Calculated properties

When interstitial C at the Σ9 (114)[1-10] symmetric tilt grain boundary in bcc W (one C atom per 0.21 nm² of boundary, pulled along its normal at 0 K with the lateral lattice held, 34-site bicrystal 4.5 Å across at its narrowest with boundaries 13 Å apart, strain counted from the clean bicrystal's length) is calculated with r²SCAN, the distance between the C-W neighbours that the load stretches most (at 0% strain) is 2.27 Å and the radius of the largest void, to the nearest nucleus (at 0% strain) is 1.9 Å.